formula	case	functional	shortest H-Ta distance from the solute [Å]	shortest H-N distance from the solute [Å]	Bader charge of the H solute [e]	site volume of the H solute from Voronoi tessellation [Å³]
H_i at the (11-21) twin boundary in WC-type TaN	most stable site, one solute atom per 0.66 nm²	r²SCAN	1.77	2.18	-0.51	7.7